{"formula": "η-AuSn4", "sg": "Ccce", "case": "(010) surface, 17.6 Å film", "xc": "SOGGA", "remark": "doubtful: it includes the strain energy of another functional's geometry", "E_surf [J/m^2]": 0.51}
{"formula": "Ti4NbGa3 (101)", "sg": "I4/mcm, #140", "case": "film 11.2 angstroms in thickness", "xc": "r²SCAN", "E_surf [J/m^2]": 1.97}
{"formula": "CsAuSe3 (110)", "sg": "C2/c, #15", "case": "film 11.0 angstroms in thickness", "xc": "r²SCAN", "E_surf [J/m^2]": 0.15}
{"formula": "BaGeAs (11-20)", "sg": "P-6m2, #187", "case": "film 9.2 angstroms in thickness", "xc": "r²SCAN", "E_surf [J/m^2]": 0.33}